GaRuU (space group P-62m) by DFT-r2SCAN => imaginary dielectric function ε2 (interband only) at 0.5 eV 90, imaginary dielectric function ε2 (interband only) at 0.75 eV 61, imaginary dielectric function ε2 (interband only) at 1 eV 45, imaginary dielectric function ε2 (interband only) at 1.25 eV 37, imaginary dielectric function ε2 (interband only) at 1.5 eV 31, imaginary dielectric function ε2 (interband only) at 2 eV 27
Ca2PtAl3 (space group P63/mmc) by DFT-r2SCAN => Ca 3d projected DOS at the Fermi level (states/eV per Ca atom) 0.29, Pt 5d projected DOS at the Fermi level (states/eV per Pt atom) 0.21, Al 3p projected DOS at the Fermi level (states/eV per Al atom) 0.42
AuPt2Ca4 (space group R-3m) by DFT-r2SCAN => N(EF) 0.39 per eV per atom
Ba2SrBN3 (space group P4/mmm) by DFT-r2SCAN => electric field gradient Vzz at Ba 9.46 ×10²¹ V/m², electric field gradient asymmetry η at the barium nucleus 0.00, abs(CQ) for Ba 54.0 MHz, highest Ba NQR frequency 27.0 MHz, electric field gradient Vzz at Sr 9.81 ×10²¹ V/m², electric field gradient asymmetry η at the strontium nucleus 0.00
Y6NiBr10 (space group P-1) by r²SCAN+rVV10 => electron effective mass at 18° from the c axis 0.53 m_e, conduction-band effective mass 22° off the bc-plane normal 0.77 m_e, electron effective mass at 9° from the normal to the ac plane 1.7 m_e
IrWTa2 (space group P4/mmm) by DFT-r2SCAN => elastic constant C11 410 GPa, elastic constant C12 215 GPa, elastic constant C13 210 GPa, elastic constant C33 402 GPa, elastic constant C44 109 GPa, elastic constant C66 151 GPa
WTiZnO6 (space group P-31c) by DFT-r2SCAN => n-type DOS effective mass 3.6 m_e, CB effective density of states at 300 K 1.7e+20 per cm³, energy difference between the first and second conduction bands 0.00 eV, valence-band hole effective mass 1.6 m_e, valence band DOS mass 8.6 m_e, effective density of states in the valence band at 300 K 6.3e+20 per cm³
UBaTe4 (space group C2/m) by r²SCAN+rVV10 => worst-axis resistivity scaling figure of merit ρ0 × λ 588 ×10⁻¹⁶ Ω m², spin polarization of the current -72 %
BiY2 (space group P4/nmm) by r²SCAN+rVV10 => volume dependence of the magnetic moment, ∂ln m/∂ln V 1.81, bulk modulus (K) 59.7 GPa
AlMn2Hf2 (space group P4/mbm) by DFT-r2SCAN => abs(CQ) for Mn 18.2 MHz, highest Mn NQR frequency 5.38 MHz, electric field gradient Vzz at Al 2.63 ×10²¹ V/m², electric field gradient asymmetry η at the aluminum nucleus 0.00, abs(CQ) for Al 9.32 MHz, highest Al NQR frequency 2.80 MHz
C16H16N2O10Zn (space group P1) by r²SCAN+rVV10 => electric field gradient Vzz at Zn -1.72 ×10²¹ V/m², electric field gradient asymmetry η at the zinc nucleus 0.35, abs(CQ) for Zn 5.07 MHz, highest Zn NQR frequency 1.49 MHz
TlMn3C4O12 (space group R32) by r²SCAN+U => magnetization 0.72 T, Fermi-level spin polarization 96 %